| compound | space group | case | functional | remark | result |
|---|---|---|---|---|---|
| monoclinic-phase HfO2(-111) with no adsorbates | - | reaction Hf(NEtMe)4 → Hf(NEtMe)3* + NEtMe* (dissociative adsorption), slab model with a 1.31 nm² lateral cell | RPBE//r2SCAN+rVV10 | not checked against measurements; a more strongly bound state lies off this path | adsorption energy before reaction (negative if bound) 0.69 eV |
| cubic Laves phase ZrW2 | - | r2SCAN lattice parameters and atomic positions | DFT-PBEsol | - | product of bulk resistivity and electron mean free path, ρ₀λ, for constant mean free path 14.8 ×10⁻¹⁶ Ω m² |
| a-InGaZnO4 at a low density of 4.75 g/cm³ | - | In atom (bonded to 5 O; 3.85 Å from the defect) at interstitial H (charge -1; as H on metal; nearest metals Ga at 1.7 Å, Zn at 1.7 Å, Zn at 3.4 Å, In at 3.6 Å and Zn at 3.6 Å) | LAK on r2SCAN geometries | such values missed their lab check, which had only other elements; a learned potential made the glass; usually not the lowest form at this charge | ¹¹⁵In NQCC (C_Q) 169 MHz |
| Ti(OiPr)4 adsorbed on bare NiSi(010), in the setting Pnma, whose b is the shortest axis | - | non-dissociative adsorption, θ = 0.44 nm⁻² | r2SCAN+rVV10 | partly dissociated, with a bond stretched by over 18%; the thin slab distorts; the surface is metastable, as it has a lower form | total Bader charge summed over the adsorbate atoms, net of nuclear charge -0.72 e; work function change upon adsorption -1.24 eV |
| isolated neutral Sc–Au diatomic system | - | different orbitals for different spins, lowest state found | scalar-relativistic LDA | unlike r2SCAN's | number of spin-up minus spin-down electrons with the atoms 0.3 Å apart 2; number of spin-up minus spin-down electrons with the atoms 1.8 Å apart 0.00; number of spin-up minus spin-down electrons with the atoms 2 Å apart 0.00 |
| reaction Ru(EtCp)(dmpd)* → Ru(dmpd)* + (EtCp)* on Ru(0001) precovered with 5.0 O per nm² | - | 1.59 nm² cell, dmpd: 2,4-dimethylpentadienyl | rev-vdW-DF2 | this method missed its lab check on clean surfaces' barriers; the saddle is mainly another motion than the bond's breaking; the clean surface's value is doubtful | ΔE_TS relative to the clean surface (gas-phase reference for both) 0.90 eV |
| H-terminated 4H-SiC(0001) (one H per surface Si atom) | - | loss peak (mostly the Si-H stretch of SiH bonded to three C) in the infrared difference spectrum (after less before, reacting groups only, field normal to the surface, 20 cm-1 line width) of the step Si-H* + SiMe3(NMe2) → Si-SiMe3* + HNMe2, computational cell 1.0 nm² in area | r2SCAN+rVV10 | not checked against measurements; the product may have lower forms | IR band strength lost per cell, taken as that of one line with the same peak amplitude 66 km/mol |
| 0.25 ML O(fcc)/Ir(111)-(2×2) | - | C atom (in C4H10AlO; bonded to 3 H and C; C-C 1.51 Å) of reacted AlMe2(OiPr) (split into C4H10AlO (on Ir and O) and CH3 (on O)), areal coverage of 0.98 per square nanometer | r2SCAN on r2SCAN+rVV10 geometries | other products may be lower | ground-state QTAIM charge of C -0.01 e; Bader charge on core-ionised C, counting the hole's positive charge -1.10 e; ΔN_Bader of the adsorbate (core-hole state minus ground state, overestimates charge transfer) 0.38 |
| TiN(111) with θ(O) = 1 at the next N sites and θ(H) = 1/3 on top of the O | - | butylphosphonic acid adsorbed, 0.93 nm² of surface per supercell | optB88-vdW//r2SCAN+rVV10 | not checked against measurements | energy of molecular adsorption, with negative values meaning bound -1.61 eV |
| amorphous indium gallium zinc oxide with an atomic ratio of In:Ga:Zn = 2:2:1 | - | Zn atom (bonded to 6 O; to 5 O without the defect; 2.59 Å from the defect) at interstitial H (charge +1; as a hydroxyl; nearest metals Zn at 2.4 Å, Zn at 2.6 Å, In at 2.7 Å, In at 2.7 Å and In at 2.8 Å) | DFT-r2SCAN | not checked against measurements; a learned potential made the glass; without the cell's charged background, about 0.2 eV higher per unit of positive charge; with the core hole its sign may differ | Zn 1s binding energy shift without final-state effects, relative to the Zn average in the defect-free film 0.25 eV; Zn 1s binding energy shift without final-state effects, relative to the same atom in the absence of the defect 0.23 eV |
| tetragonal TlCu4Se3 | #123 | r2SCAN lattice parameters and atomic positions | DFT-r2SCAN | - | a-axis ρ₀λ figure of merit in the constant-mean-free-path approximation 23.3 ×10⁻¹⁶ Ω m²; product of bulk resistivity and electron mean free path for current along c, with constant mean free path 123 ×10⁻¹⁶ Ω m²; ratio λ/⟨σ⟩ of mean free path to direction-averaged conductivity (constant λ) 31.9 ×10⁻¹⁶ Ω m² |
| vapor-phase elimination of atomic I from BHI2 to give BHI | - | - | r2SCAN-D4//ωB97X-D3(BJ) | not checked against measurements | energy required to break the bond at T = 0 K 3.43 eV |
| cubic RhAl | #221 | Co dopant on a Rh site | r2SCAN + defect scattering theory | not checked against measurements; it's magnetic in only some functionals | Δρ_0/c in the dilute limit 4.66 μΩ cm per at.% |
| gas-phase reaction Ga(NEtMe)3 → Ga(NEtMe)2 + NEtMe | - | - | a collision-limit estimate on r2SCAN-D4//PBE0-D3(BJ) | not checked against measurements | maximum possible log10 k∞ at 200 °C, k∞ in s⁻¹ -9.1; maximum possible log10 k∞ at 300 °C, k∞ in s⁻¹ -4.0; maximum possible log10 k∞ at 400 °C, k∞ in s⁻¹ -0.3 |
| overlayer of N(CH3)2 on Si-terminated NbSi2(10-12) | - | slab area 1.53 × 10⁻¹⁴ cm² per cell | rev-vdW-DF2 | not checked against measurements; the surface itself rearranges; a forced packing, past saturation; may be far too high, as forms that rebuild the surface were set aside | average formation energy per adsorbate at a coverage of 7.8 nm⁻², relative to gas-phase CH4, NH3 and H2 2.71 eV |
| defect complex V_O + 2 F near the heterointerface of an amorphous HfO2 film on amorphous InGa3Zn2O8 | - | a-InGa3Zn2O8 side of interface 1, d = 2.5 Å | DFT-HSE06 | one site in one model; includes a wider rearrangement of the stack; a lower structure may be missing; not checked against measurements | binding energy of 2 F relative to free atoms (positive = bound), with the Fermi level at the valence band maximum of amorphous InGa3Zn2O8 2.99 eV; energy released on binding 2 free F atoms, for E_F at mid-gap of amorphous InGa3Zn2O8 5.85 eV |